[HSE06 on r2SCAN geometries] low-density amorphous InGaZnO4 (5.53 g/cm³), Zn atom (bonded to 4 O; 3.72 Å from the defect) at interstitial H (charge -1; as H on metal; nearest metals Zn at 1.6 Å, Zn at 1.7 Å, In at 2.3 Å, Ga at 3.3 Å and Zn at 3.5 Å) (remark: such values missed their lab check; a learned potential made the glass; usually not the lowest form at this charge): zinc-67 quadrupolar coupling C_Q = 29.6 MHz
[optB88-vdW//r2SCAN+rVV10] amorphous SiO2 with 4.1 OH per 100 Å² of surface, reaction [C4H7O2]* + HfCl4 → Cl* + [C4H7O2]HfCl3 at a full inhibitor layer of butanoic acid (bound by nPrCOOH + OH* → C4H7O2* + H2O; 3.4 per nm²), less one molecule per cell,, 1.45 nm² periodic slab model (remark: not checked against measurements; one patch of a glass that a learned potential made; the slab has a lower form): reaction energy from the separated reactants to the adsorbed products = -0.40 eV